CrAu4 in No. 87 by DFT (r2SCAN) => pressure coefficient of the highest-frequency mode 3.2 cm-1/GPa, −d ln ω_max/d ln V 2.60, lowest mode Grüneisen parameter γi, excluding modes below 50 cm-1 2.6, K 143 GPa
Y2Ir2O7 in Fd-3m by DFT (r2SCAN) => pressure coefficient of the highest-frequency mode 5.1 cm-1/GPa, −d ln ω_max/d ln V 1.65, lowest mode Grüneisen parameter γi, excluding modes below 50 cm-1 0.67, K 217 GPa
TeSe2 in No. 166 by r2SCAN+rVV10 => pressure coefficient of the highest-frequency mode 4.5 cm-1/GPa, −d ln ω_max/d ln V 0.42, lowest mode Grüneisen parameter γi, excluding modes below 50 cm-1 0.1, K 21 GPa
MgZnS2 in No. 33 by DFT (r2SCAN) => pressure coefficient of the highest-frequency mode 7.6 cm-1/GPa, −d ln ω_max/d ln V 1.42, lowest mode Grüneisen parameter γi, excluding modes below 50 cm-1 -1.4, K 68 GPa
NiO2 in No. 166 by r2SCAN+U+rVV10 => pressure coefficient of the highest-frequency mode 1.8 cm-1/GPa, −d ln ω_max/d ln V 0.13, lowest mode Grüneisen parameter γi, excluding modes below 50 cm-1 0.13, K 48 GPa
DyZn2 in No. 74 by DFT (r2SCAN) => pressure coefficient of the highest-frequency mode 4.2 cm-1/GPa, −d ln ω_max/d ln V 1.53, lowest mode Grüneisen parameter γi, excluding modes below 50 cm-1 0.5, K 74 GPa
La5O2NS4 in No. 12 by DFT (r2SCAN) => pressure coefficient of the highest-frequency mode 4.8 cm-1/GPa, −d ln ω_max/d ln V 0.74, lowest mode Grüneisen parameter γi, excluding modes below 50 cm-1 0.69, K 81 GPa
CuInSiTe4 in I-4 by r2SCAN+rVV10 => pressure coefficient of the highest-frequency mode 5.7 cm-1/GPa, −d ln ω_max/d ln V 0.55, lowest mode Grüneisen parameter γi, excluding modes below 50 cm-1 -0.2, K 34 GPa
Ta3Cr3N in No. 227 by DFT (r2SCAN) => pressure coefficient of the highest-frequency mode 3.5 cm-1/GPa, −d ln ω_max/d ln V 1.48, lowest mode Grüneisen parameter γi, excluding modes below 50 cm-1 -0.64, K 255 GPa
GdSF in No. 129 by DFT (r2SCAN) => pressure coefficient of the highest-frequency mode 4.4 cm-1/GPa, −d ln ω_max/d ln V 1.35, lowest mode Grüneisen parameter γi, excluding modes below 50 cm-1 1.35, K 111 GPa
LaCrO4 in No. 141 by r2SCAN+U => pressure coefficient of the highest-frequency mode 6.2 cm-1/GPa, −d ln ω_max/d ln V 0.77, lowest mode Grüneisen parameter γi, excluding modes below 50 cm-1 -9.5, K 109 GPa
GeSe2 in No. 72 by r2SCAN+rVV10 => pressure coefficient of the highest-frequency mode 3.4 cm-1/GPa, −d ln ω_max/d ln V 0.12, lowest mode Grüneisen parameter γi, excluding modes below 50 cm-1 -0.5, K 12 GPa
Sr3GeO in No. 62 by r2SCAN+rVV10 => pressure coefficient of the highest-frequency mode 9.8 cm-1/GPa, −d ln ω_max/d ln V 1.34, lowest mode Grüneisen parameter γi, excluding modes below 50 cm-1 -0.1, K 51 GPa
Mg3BN3 in No. 123 by DFT (r2SCAN) => pressure coefficient of the highest-frequency mode 5.9 cm-1/GPa, −d ln ω_max/d ln V 0.41, lowest mode Grüneisen parameter γi, excluding modes below 50 cm-1 -0.2, K 124 GPa
wurtzite BAs in P63mc by DFT (r2SCAN) => pressure coefficient of the highest-frequency mode 5.9 cm-1/GPa, −d ln ω_max/d ln V 1.18, lowest mode Grüneisen parameter γi, excluding modes below 50 cm-1 -0.1, K 141 GPa [measured: BAs (cubic, F-43m): bulk modulus 142 GPa (single crystal)]
In2Te5 in No. 87 by r2SCAN+rVV10 => pressure coefficient of the highest-frequency mode 4.2 cm-1/GPa, −d ln ω_max/d ln V 0.46, lowest mode Grüneisen parameter γi, excluding modes below 50 cm-1 0.2, K 21 GPa